(101̄0)-oriented ordered Zr₀.₅Ti₀.₅N surface (No. 166), 4.5 Å thick / DFT-PBE / density of states within about 0.2 eV of the Fermi level: 0.473 states/eV per atom
GeN₈Si₄Zr (No. 6) / DFT-PBEsol (remark: doubtful: the cell and its end members may not have kept one structure) / energy of mixing from GeSi2N4 and ZrSi2N4 in the Pm structure: 27.27 meV/atom
matlockite-type ClLaO / r2SCAN+D4 / calculated band gap: 4.54 eV
(100)-oriented B27 SiTi surface, 13.1 Å thick / DFT-r2SCAN (remark: doubtful: it includes the strain energy of another functional's geometry) / surface energy: 2.44 J/m²